[r2SCAN on r2SCAN+rVV10 geometries] CH₂-bridged OSG (SiCOH) with CH₂ at 25% of the bridging sites (modeled as Si₃₂C₁₆O₄₈H₃₂), reaction Si-O + HCl → Si-Cl + H-O of one molecule with one Si-O bond, one bond chosen as representative, 1.62 Å long, coordination 3 O + 1 C at the attacked Si and 2 Si at the leaving O, angle at that O 142° (remark: the same calculation in r2SCAN+rVV10 missed its lab check on reaction energies; the glass is a bond-switching model; the attacked bond doesn't fully break): overall reaction energy from the free gas molecule and guest-free glass to the product (negative if downhill) = 1.73 eV
[HSE06-D3(BJ)//r2SCAN+rVV10] amorphous HfO2 with 6.7 OH per nm², reaction [C2H5O]* + HfCl4 → Cl* + [C2H5O]HfCl3 at a full inhibitor layer of ethanol (bound by EtOH + OH* → C2H5O* + H2O; 5.9 per nm²), 1.19 nm² cell (remark: not checked against measurements; one patch of a glass that a learned potential made): reaction energy from the separated reactants to the separated products = -0.37 eV
[RPBE//rev-vdW-DF2] loss of a C atom from CCCC* to the Ir(111) surface, leaving CCC* + C* (remark: not checked against measurements): ΔE of reaction with adsorbates at infinite separation = -0.37 eV
[optB88-vdW//rev-vdW-DF2] reaction W(N(CH3)2)2* + H* → W(N(CH3)2)* + HN(CH3)2* on Si-terminated tetragonal WSi2(112) (remark: this method puts whole depositions too far uphill): ΔE of reaction with adsorbates at infinite separation = 0.47 eV
[r2SCAN+rVV10//rev-vdW-DF2] decomposition of surface-bound CH₂C(CH)CH₂ to surface-bound CH₂C(C)CH₂ and hydrogen adatom on Ru(101̄5) (remark: not checked against measurements): ΔE of reaction with adsorbates at infinite separation = -0.81 eV
[RPBE//rev-vdW-DF2] reaction H₂O* + I* → HI* + OH* on Si-terminated tetragonal MoSi₂(112) (remark: not checked against measurements): ΔE of reaction with adsorbates at infinite separation = 0.39 eV
[r2SCAN+rVV10//rev-vdW-DF2] the reaction SiClCH3* → SiCH3* + Cl* on Si-terminated C54-TiSi2(111) (remark: not checked against measurements): ΔE of reaction with adsorbates at infinite separation = 0.19 eV
[HSE06-D3(BJ)//r2SCAN+rVV10] 2×1-reconstructed Ge(100) with both atoms of each dimer terminated by one H apiece, reaction Ge-H* + Ge2H6 → Ge-GeH2(GeH3)* + H2, slab cell with a surface area of 1.28 nm² (remark: not checked against measurements): energy change of reaction from isolated reactants to adsorbed products = -0.84 eV, reaction energy from the separated reactants to the separated products = -0.80 eV, energy cost of desorbing the volatile by-product = 0.04 eV
[r2SCAN+rVV10//rev-vdW-DF2] reaction Mo(N(CH3)2)2(NH2)* + H* → Mo(N(CH3)2)(NH2)* + HN(CH3)2* on Mo/N-terminated β-Mo2N(001) (remark: this method puts whole depositions too far uphill): ΔE of reaction with adsorbates at infinite separation = -0.09 eV
[RPBE//rev-vdW-DF2] the reaction CH3NCH* → CH3NC* + H* on Co/Si-terminated CoSi(100) (remark: not checked against measurements): ΔE of reaction with adsorbates at infinite separation = 0.10 eV
[rev-vdW-DF2//r2SCAN+rVV10] clean TiN (100) facet, reaction [C2H5O]* + Mo(PhEt)2 → [C2H5O]Mo(PhEt)* + PhEt (Mo(PhEt)2 = bis(ethylbenzene)molybdenum) at a full inhibitor layer of ethanol (bound by EtOH → C2H5O* + ½ H2; 6.7 per nm²), slab cell with a surface area of 1.78 nm² (remark: not checked against measurements; a spectator ligand has slipped on or left its metal; other bonds change too): energy change of reaction from isolated reactants to adsorbed products = 0.98 eV, reaction energy from the separated reactants to the separated products = 1.43 eV
[RPBE//rev-vdW-DF2] MoO₂Cl₂* + SiH₃* → MoO₂Cl* + SiH₃Cl* step on the (110) surface of Mo₅Si₃ with Si termination (remark: this method puts whole depositions too far uphill): ΔE of reaction with adsorbates at infinite separation = -0.13 eV
[rev-vdW-DF2] surface reaction CH₂CCHCCH_ads → CH₂CCHC_ads + CH_ads at the Ni/Si-terminated (111) surface of NiSi (remark: not checked against measurements): ΔE of reaction with adsorbates at infinite separation = 0.50 eV
[rev-vdW-DF2//r2SCAN+rVV10] clean (110) surface of molybdenum, reaction Mo(CO)6 → Mo(CO)6* (between the inhibitors) at a full inhibitor layer of butylamine (bound by BuNH2 → C4H10N* + ½ H2; 5.9 per nm²), less one molecule per cell,, slab cell with a surface area of 1.54 nm² (remark: not checked against measurements): energy change of reaction from isolated reactants to adsorbed products = -2.80 eV
[rev-vdW-DF2//r2SCAN+rVV10] clean (110) surface of tungsten, reaction Hf(NO3)4 → HfN4O12* (with its ring open) at a full inhibitor layer of bis(dimethylamino)dimethylsilane (bound by SiMe2(NMe2)2 → SiC4H12N* + C2H6N*; 1.3 per nm²), less one molecule per cell,, slab cell with a surface area of 1.48 nm² (remark: not checked against measurements; a product has no bond to the surface, and might desorb; other bonds change too): energy change of reaction from isolated reactants to adsorbed products = -17.50 eV
[rev-vdW-DF2//r2SCAN+rVV10] Si(100)-(2×1), with one F on each dimer atom, etch step F(g) → F (on its neighbour Si), with the surface's Si-Si parted (the first reaction of F• near the Si-Si back bond of (*Si)2SiF2; once the site has reacted with 1 F2), 1.18 nm² cell (remark: not checked against measurements): energy of reaction, separated reactants to product = -3.37 eV